| compound | symmetry | case | functional | remark | result |
|---|---|---|---|---|---|
| Cu3GaO6 | C2/m, No. 12 | - | r²SCAN | - | formation energy -0.8 eV/atom |
| ZrNbMn3Si | P-3m1, No. 164 | - | r²SCAN | - | computed VBM–CBM gap 0.0 eV |
| Co3In2P4 | P21/m | - | r²SCAN+rVV10 | - | atomic volume 15 Å3/atom |
| Zr4V3CrAs4 | Pmmm, No. 47 | - | r²SCAN | - | net magnetic moment μ 0.1 μB per atom |
| YMgCu4 | Cmmm | - | r²SCAN | - | bulk modulus K 96 GPa |
| Sr4ZnO5 | P-3m1, No. 164 | - | r²SCAN | - | density 4.68 g cm⁻³; formation energy ΔEcp relative to the most competing phases 129 meV atom⁻¹; cohesion energy 4.87 eV/atom |
| lithium aluminum chloride | I-4, No. 82 | - | HSE | - | computed VBM–CBM gap 7.1 eV |
| ZnSnWSe5 | P1, No. 1 | - | r²SCAN+rVV10 | - | computed lowest direct bandgap 0.49 eV |
| FrK2As | Fm-3m, No. 225 | (1 1 1) slab | GGA-PBEsol | perhaps lowered by a distortion | surface energy 0.1 J/m2 |
| Mg3CoAl2O8 | C2/m, No. 12 | - | r²SCAN+U | - | formation energy -2.7 eV/atom |
| La2PtO5 | P21/c, No. 14 | - | r²SCAN | - | density 7.93 g cm⁻³; cohesion energy 6.07 eV/atom |
| Pd2AuGaO5 | Amm2 | - | r²SCAN | - | atomic volume 13 Å3/atom |